Simulation summary

formula, system, functional, result
gaseous CrF4⁺, "doublet, cation of: chromium tetrafluoride", ωB97X-D3(BJ), Hirshfeld charge on Cr 1.15 e; Hirshfeld charge per F atom -0.04 e; Hirshfeld spin density on Cr 0.89; Hirshfeld spin population ρ_spin of each F 0.03
gaseous CrI3⁻, "quintet, anion of: chromium triiodide", ωB97X-D3(BJ), Hirshfeld charge on Cr 0.24 e; min. signed Hirshfeld charge on one I atom -0.42 e; most positive stockholder (Hirshfeld) charge of any I atom -0.41 e; Hirshfeld spin density on Cr 3.81; least positive Hirshfeld spin population of any iodine atom 0.06; maximum Hirshfeld spin population on a single I atom 0.07
gaseous CrOF4, name: tetrafluorooxochromium, ωB97X-D3(BJ), Hirshfeld charge on Cr 0.92 e; Hirshfeld charge on O -0.12 e; Hirshfeld charge per F atom -0.20 e
gaseous CrO2Cl⁻, "triplet, anion of: chlorodioxochromium", ωB97X-D3(BJ), Hirshfeld charge on Cr 0.48 e; Hirshfeld charge per O atom -0.52 e; Hirshfeld charge on Cl -0.43 e; Hirshfeld spin density on Cr 2.04; Hirshfeld spin population ρ_spin of each O -0.05; Hirshfeld spin density on Cl 0.06
gaseous CrF⁺, "quintet, cation of: chromium monofluoride", ωB97X-D3(BJ), Hirshfeld charge on Cr 1.25 e; Hirshfeld charge on F -0.25 e; Hirshfeld spin density on Cr 3.91; Hirshfeld spin density on F 0.09
gaseous CrO2Br⁻, "triplet, anion of: bromodioxochromium", ωB97X-D3(BJ), Hirshfeld charge on Cr 0.46 e; Hirshfeld charge per O atom -0.52 e; Hirshfeld charge on Br -0.43 e; Hirshfeld spin density on Cr 2.05; Hirshfeld spin population ρ_spin of each O -0.05; Hirshfeld spin density on Br 0.05
gaseous CrO, name: chromium monoxide, ωB97X-D3(BJ), Hirshfeld charge on Cr 0.45 e; Hirshfeld charge on O -0.45 e; Hirshfeld spin density on Cr 4.17; Hirshfeld spin density on O -0.17
gaseous CrOCl3⁺, "singlet, cation of: trichlorooxochromium", ωB97X-D3(BJ), Hirshfeld charge on Cr 0.72 e; Hirshfeld charge on O -0.08 e; Hirshfeld charge per Cl atom 0.12 e
gaseous CrOCl2⁻, "quartet, anion of: dichlorooxochromium", ωB97X-D3(BJ), Hirshfeld charge on Cr 0.39 e; Hirshfeld charge on O -0.52 e; Hirshfeld charge per Cl atom -0.43 e; Hirshfeld spin density on Cr 2.96; Hirshfeld spin density on O -0.08; Hirshfeld spin population ρ_spin of each Cl 0.06
gaseous CrOBr3, name: tribromooxochromium, ωB97X-D3(BJ), Hirshfeld charge on Cr 0.53 e; Hirshfeld charge on O -0.21 e; min. signed Hirshfeld charge on one Br atom -0.12 e; most positive stockholder (Hirshfeld) charge of any Br atom -0.10 e; Hirshfeld spin density on Cr 1.03; Hirshfeld spin density on O -0.13
gaseous CrO2H(OiPr)⁺, "doublet, rearranged, cation of: hydrido(isopropoxo)dioxochromium", ωB97X-D3(BJ), Hirshfeld charge on Cr 0.96 e; Hirshfeld spin density on Cr 1.16